formula	space group	case	theory	remark	result
Ta	Im-3m, no. 229	Mo solute substituting for Ta at the edge dislocation with Burgers vector 1/2⟨111⟩, Burgers vector 1/2⟨111⟩, line along ⟨112⟩, glide plane (110), one defect per 8.0 Å of line	DFT (PBEsol)	-	Mo nearest-neighbour distance in bulk 2.79 angstrom; Lowdin charge of Mo, bulk 0.09 e
interstitial Mo in amorphous TeO2	-	charge +3, mean over cells' lowest sites	r2SCAN meta-GGA	this method missed its lab check; a learned potential made the glass	shortest Mo–X distance (X = any atom) 1.72 angstrom
SiC	P63mc	Mo on Si's site at the C core of the Frank partial of vacancy type, 4H polytype, Burgers vector 1/4[0001], line along ⟨11-20⟩, fault plane (0001), lowest core structure found, one defect per 12.3 Å of line	r2SCAN meta-GGA	-	distance between molybdenum and its closest atom in the bulk, charge 0 2.03 angstrom; Lowdin charge of Mo, bulk defect in charge state 0 0.96 e; Hirshfeld moment on the Mo atom in the bulk crystal (q = 0) 1.46 μB; bulk defect relaxation volume (q = 0) 7.7 Å3